Crystal	Symmetry	Case	experiment	Functional	Remark	B<sub>0</sub> [GPa]
Cu<sub>3</sub>PS<sub>4</sub>	#6	-	-	PET-OMAD-S (machine-learned potential)	-	81
AsBiMnTi	#156	-	-	MACE-MPA-0 (machine-learned potential)	-	68
Mn<sub>2</sub>O<sub>6</sub>SnTi	#146	-	-	MACE-MPA-0 (machine-learned potential)	-	163
Ru5CoSi2Ge	Amm2, no. 38	-	-	PET-OMat-S (machine-learned potential)	-	231
Te<sub>2</sub>Zr	#205	-	-	rVV10	-	63
Ta2WMoP4	Pm	-	-	PET-OMat-S (machine-learned potential)	-	176
In<sub>2</sub>N<sub>3</sub>Y	#164	-	-	LDA	-	186
SiZr	#225	on the lattice of ZrAs	-	PET-OMat-S (machine-learned potential)	-	96
BaF<sub>8</sub>Sr<sub>3</sub>	#221	-	-	PBE	-	61
CrFeHgZn	#99	-	-	SevenNet-0 (machine-learned potential)	not the ground state	118
AlAsInP	#25	-	-	PBEsol	-	70
Cu<sub>2</sub>NiPt	#156	-	-	SevenNet-0 (machine-learned potential)	-	173
gray tin (Sn)	-	-	bulk modulus = 42.6 GPa (α (diamond cubic))	PBEsol	-	42
HfN<sub>2</sub>Zr	#187	-	-	PET-OMat-S (machine-learned potential)	-	237
AlHf<sub>4</sub>N<sub>3</sub>	#194	-	-	PET-OMAD-S (machine-learned potential)	-	186
Ge<sub>2</sub>O<sub>8</sub>SiSn	#5	-	-	MACE-MPA-0 (machine-learned potential)	-	16
BiLiS<sub>4</sub>Zn	#82	at 0.5 GPa	-	MACE-MPA-0+D3(BJ) (machine-learned potential)	doubtful: it relaxed to a cell whose proportions differ from the given one's by over 8%	41
Pb<sub>4</sub>PtRh	#97	-	-	PET-OMAD-S (machine-learned potential)	-	84
HfZrSiGe	Pm	-	-	PET-OMAD-S (machine-learned potential)	-	131
ScSn<sub>6</sub>Ti<sub>6</sub>	#191	-	-	SevenNet-0 (machine-learned potential)	-	85
fcc Ag	-	-	bulk modulus = 101 GPa	WC	-	131
Pb2TiSnO6	Fm-3m	-	-	PBE	doubtful: the cell is unstable against strain in DFT	159
Na2Cd3Te4	P-43m	-	-	PET-OMAD-S (machine-learned potential)	-	29
Cl<sub>3</sub>CsSn	#221	on the lattice of CsGeCl3	-	MS2	-	50